BiSbAs (Cm, no. 8)
functional: r2SCAN+rVV10
states at Fermi level with spin-orbit coupling: 0.08 per eV per atom

ZrFeCoGe2 (I-4m2)
functional: DFT (r2SCAN)
quadrupole coupling size (Ge): 25.1 MHz
highest NQR line (Ge): 4.17 MHz

Ba2Hf7O16 (R-3)
functional: r2SCAN shifted to the HSE06 gap
onset of direct absorption at 1 per μm: 5.95 eV
computed onset above band gap: 0.25 eV
onset of direct absorption at 10 per μm: 6.50 eV
direct absorption at 589 nm: 0.00 per μm
efficiency of an ideal solar cell 0.5 μm thick by direct absorption: 0.0 %

MnPdZn2 (I4/mmm)
functional: DFT (r2SCAN)
log moment slope with log volume: 0.40
hydrostatic bulk modulus: 124 GPa